Simulation summary

At the an optimally tuned hybrid (PBE-based) level, IrPSe (space group P213) shows a tuned share of exact exchange at short range of 11.8 % and a spread of the Wannier function that it's tuned on of 1.87 Å².

According to r2SCAN, BaMg₂N₂ (space group P3̄m1, no. 164) has a formation energy of -0.7 eV/atom.

At the PBE level, NbFeGe (space group P6̄2m, no. 189) shows a volume of 15 Å³/atom.

At the r²SCAN+rVV10 level, Cs₂Ag₂MnTe₄ (space group I4̄m2, no. 119) shows a density of 5.80 g/cm³, a cohesive energy of 3.07 eV/atom and a states at Fermi level of 0.20 per eV per atom.